Simulation summary

rev-vdW-DF2 gives an ordered monolayer of the phosphonic acid C18H39O3P (R-PO(OH)2 → RPO3H* + ½ H2, R = octadecyl) on clean Cu(100) (5.26 molecules/nm², 2 per cell) (remark: a proton has passed between the heads, so the equation gives their average form) a number of tail bonds in the gauche conformation of 0 per cell, a mean count of surface attachment bonds of 2.5 per molecule and a mean O_ads–Cu_surf bond length of 2.03 angstrom.
r2SCAN meta-GGA predicts that Ni incorporated on the Zn sublattice in wurtzite zinc oxide (space group P6₃mc) (ground-state structure at each charge state q) (remark: not checked against measurements) has a P_min (q = 0), lowest principal value of the elastic dipole tensor Pij (P > 0 for expansion) of -1.2 eV, an intermediate principal elastic dipole component, charge 0 (sign convention: positive = expansive) of -0.8 eV and a largest eigenvalue of the defect force-dipole tensor at charge 0 (positive when the defect expands the lattice) of 1.0 eV.
HSE06 (relaxed in HSE06) gives a substitutional nitrogen impurity (N_O) in an amorphous oxide of In and Zn in the atomic ratio 5:1 (O site, first coordination shell in the undefected structure: 2 Zn (1.86, 1.98 Å) + 1 In (2.04 Å)) (remark: a learned potential made the glass; not checked against measurements, and a related check on crystals missed; one site in one model) a (1+/0) defect level below the bottom of the conduction band of 0.36 eV, a (0/1−) defect level below the bottom of the conduction band of -0.35 eV, a (1+/1−) defect level above the top of the valence band of 1.98 eV, a (1+/0) defect level above the top of the valence band of 1.62 eV and a (0/1−) defect level above the top of the valence band of 2.34 eV.
r2SCAN + transition-state theory with r2SCAN vibrations predicts that the Si adatom on TiSi₂(010) (C49 phase, Si-terminated) (unreconstructed surface, lowest-energy termination) (remark: this method missed its lab check on pure metals' adatoms; this ideal face wouldn't be stable in equilibrium) has a decimal logarithm of the defect diffusivity in cm²/s for surface migration along [100] at 300 °C of -9.5.
r2SCAN meta-GGA gives the Ir/Ru/Ir sandwich with fcc (111) leads and a 2-plane hcp Ru(0001) spacer (stack order bottom-up, strains within 0.4%, close-packed directions coincident, electrodes aligned) (remark: an idealized interface) a Bader charge per area on the lower Ir (positive = electron loss) of -1.9 e/nm², an electrons lost per unit area by the Ru (Bader analysis, negative if gained) of 3.9 e/nm² and an upper iridium net Bader charge per unit area of -1.9 e/nm².
r2SCAN-D4/SMD//B3LYP-D4 with no outer waters gives the aqueous ligand substitution [NbO(O₂)(OH)(H₂O)₃] + H₂O₂ → [Nb(O₂)₂(OH)(H₂O)₃] + H₂O (ligand, in any protonation state: peroxide) (remark: not checked against measurements, and ωB97M-V/SMD's mean absolute error on binding constants is 8.1 log units) a log K value for the reaction at 25 °C of 5.1.
r2SCAN on HSE06 geometries predicts that a Si vacancy in zircon-type hafnium silicate (charge -1, spin 1/2, about C1 symmetry, nucleus: Hf with 8 O at 2.08 to 2.26 Å, 3.08 Å from the atom with the most spin) has a site spin magnetisation (Voronoi-cell integration) of 0.004 electrons.
rev-vdW-DF2 predicts that an adlayer of acac on Sc/Si-terminated ScSi(010) (axes c < a < b) (1.6 nm² cell, acac: acetylacetonate) (remark: the program warned about an electronic state) has a work function at a coverage of 3.8 per nm² of 2.81 eV and an average net Bader charge on each adsorbate at 3.8 nm^-2 of -0.81 e.
RPBE//rev-vdW-DF2 gives the CH₃CH* fragmentation step giving CH₃* + CH* on an Mo(111) slab a transition-state energy relative to the adsorbed reactant of 0.93 eV.
rev-vdW-DF2 gives CHNH on the (10-11) surface of ruthenium a net atoms-in-molecules (AIM) charge of the adsorbate of -0.56 e, an adsorption-induced work function shift Δφ for a surface area of 0.93 nm² per adsorbate of -0.55 eV and a highest unscaled harmonic adsorbate frequency ω_max of 3362 cm⁻¹.
HSE06 ΔSCF gives a Si atom (bonded to 3 Si at 2.31 to 2.37 Å; 0.0 Å from the defect's centre; 0.7 Å into the Si from the interface) at a Si dangling bond (backed by three Si, a centre of the Pb family) (charge -1; 0.7 Å into the Si from the interface) in a stack of 1.5% biaxially compressed SiO₂/Si(001) (remark: atoms' shifts narrowly missed their lab check; one small model of the interface; the frozen core made Si's shifts 12% too large in test molecules) a defect-induced shift in the Si 2p binding energy of the same atom of -1.52 eV.
r2SCAN+rVV10 gives Pt_2 cluster on the clean ZrN(100) surface (most stable structure that is 3D or stands on the surface) (remark: the program warned about an electronic state) a shortest Pt-Pt distance in the cluster of 2.34 angstrom, a d_min(N_surf) of 2.05 angstrom, a Q_Bader of the cluster of -1.18 e, a net spin magnetization of the cluster by Hirshfeld partitioning of 0.0 Bohr magnetons and a cluster adhesion energy referenced to the unrelaxed gas-phase cluster in its supported shape (positive means bound) of 5.98 eV.
r2SCAN on HSE06 geometries predicts that a vacancy–C defect pair (V(Si)–C(Si)) in zinc-blende Si₀.₅Ge₀.₅ (space group F-43m) (an ordered alloy, charge -1, spin 1/2, about Cs symmetry, nucleus: Si with 4 Ge at 2.40 to 2.41 Å, 2.41 Å from the atom with the most spin, mean of 2 alike) (remark: the ground state is unsure; may be spin-contaminated) has a site spin magnetisation (Voronoi-cell integration) of 0.049 electrons.
RPBE gives the Mo adatom on Mo/Si-terminated A15 Mo3Si(211) (unreconstructed surface, lowest-energy termination) (remark: not checked against measurements; this ideal face wouldn't be stable in equilibrium) an effective formation energy (stoichiometric bulk reference, 300 °C) of 0.78 eV.
rev-vdW-DF2 gives BCl3 adsorbed on Ir(111) an adsorption zero-point energy difference, adsorbed minus free state of -0.01 eV, a net atoms-in-molecules (AIM) charge of the adsorbate of -0.22 e, an adsorption-induced work function shift Δφ for a surface area of 1.03 nm² per adsorbate of -0.01 eV and a highest unscaled harmonic adsorbate frequency ω_max of 762 cm⁻¹.
r2SCAN+rVV10 gives monoclinic (P21/c) Hf0.25Zr0.75O2 (stress-free, one quasi-random Zr24Hf8O64 cell) a mean strain-clamped static permittivity, electronic plus ionic of 19.1, a minimum principal value of the static relative permittivity tensor at fixed strain of 15.6, an intermediate principal static dielectric constant (strain-clamped) of 20.0 and a maximum principal value of the clamped static dielectric tensor (constant strain) of 21.8.
ωB97X-D3(BJ) gives the pre-reactive complex for MoCl₅ + Si(OH)(CH₃)(OSiH₃)₂ → Mo(OSi(CH₃)(OSiH₃)₂)Cl₄ + HCl (gas phase) (doublet; second reactant: a molecular model of a silanol beside a methyl; surface modeled: a low-k organosilicate) a d(H–Cl) for the bond formed by the reaction of 2.71 angstrom and a Mayer bond order (MBO) of the H–Cl bond created during the reaction of 0.00.
B2GP-PLYP-D3(BJ)//ωB97X-D3(BJ) predicts that gaseous Co(tBu-dad)⁻ (quintet, anion of: (1,4-di-tert-butyl-1,4-diazabutadiene)cobalt) (remark: the triplet is spin-contaminated, so the true gap may differ much; a ground state's spin is unsure) has a triplet–quintet electronic energy gap, E(triplet) − E(quintet) of 0.30 eV.
B2GP-PLYP-D3(BJ)//ωB97X-D3(BJ) gives gaseous SiMe2Cl2 (name: dichlorodimethylsilane) (remark: not checked against measurements) an IP_vert of 10.80 eV and an adiabatic ionization energy (AIE) of 10.19 eV.
CCSD(T)//ωB97X-D3(BJ) gives gaseous LiF (name: lithium fluoride) an EA (adiabatic) of 0.37 eV.
r2SCAN meta-GGA predicts that Cl at the fcc Rh Σ5 (310)[001] symmetric tilt GB (A = 0.91 nm² per solute) (remark: not checked against measurements) has an energy change on moving the solute from a substitutional site in bulk Rh to the free-surface site where cleavage leaves it of -5.29 eV.
ωB97M-V/SMD//B3LYP-D4 predicts that the reaction of OH⁻ with Si(OSiH₃)(GeH₃)₂-GeH₃ in water, breaking the Si–Ge bond (cluster model of native-oxide-covered SiGe) (3 added explicit waters, c(etchant) = 1 mol/L, along the associative path) (remark: this method missed its lab check; the change with temperature is unreliable; rough, as its top isn't a saddle; ωB97M-V's barriers for Ge and SiGe are far above those from measured etch rates) has a Gibbs free energy barrier at 80 °C (largest rise from the reactants or any preceding minimum) of 44.4 kJ mol⁻¹ and a common logarithm of the transition-state theory (TST) rate per bond per second in 1 molar etchant at 80 °C of 6.3.
DFT-LDA predicts that wurtzite Al₀.₇₅Sc₀.₂₅N containing 8.33 at.% yttrium relative to total cations ((0001) film, -2% biaxial strain, one Al₃₂Sc₁₂Y₄N₄₈ SQS, lowest-barrier unconstrained switching path found, 48 f.u.) (remark: not checked against measurements) has a ΔEsw (switching barrier) of 71.3 meV per formula unit.
RPBE//r2SCAN+rVV10 gives a full inhibitor layer of HCOOH (bound by HCOOH → CHO2* + ½ H2) on clean TiN(100) surface (1.78 nm² supercell, coverage of 5.6 molecules/nm²) (remark: r2SCAN+rVV10 missed its lab check on layers' densities and losses; its electronic state is in doubt) a mean ΔE_rxn per molecule of -1.39 eV and a re-adsorption reaction energy of the least strongly bound molecule of -1.04 eV.